Crystal	Symmetry	Case	Method	Remark	Result
Zr₂CrMnCo₂	Cmcm	(100)-plane biaxial strain: -3%	PBEsol	-	d_max from Cr to its first coordination shell 2.406 angstrom; strain component in the direction normal to (100) 2.280 %
trichromium dicarbide	Cmcm	under uniaxial strain of +2.4% in the [010] direction	r2SCAN	-	d_max from Cr to its first coordination shell 2.140 angstrom; mean transverse normal strain -0.642 %
CrPTe₃	C2/m	(001)-plane biaxial strain: +1%	rev-vdW-DF2	-	d_max from Cr to its first coordination shell 2.724 angstrom; strain component in the direction normal to (001) -0.966 %
Cr₄Al₁₁	P1̄	under 4 GPa	r2SCAN	doubtful: the cells may differ in a second way, such as a distortion that only some of them made, so their differences needn't come from the stated change	d_max from Cr to its first coordination shell 2.865 angstrom; change in cell volume -4.606 %
Cr₃B₄	Immm	under uniaxial strain of -0.8% in the [001] direction	r2SCAN	-	d_max from Cr to its first coordination shell 2.319 angstrom; mean transverse normal strain 0.183 %
WCrNi	Imma	(010)-plane biaxial strain: +2%	r2SCAN	-	d_max from Cr to its first coordination shell 2.397 angstrom; strain component in the direction normal to (010) -2.086 %
TaNb2Cr2N5	Imm2	at 10 GPa	r2SCAN	-	d_max from Cr to its first coordination shell 2.124 angstrom; change in cell volume -3.248 %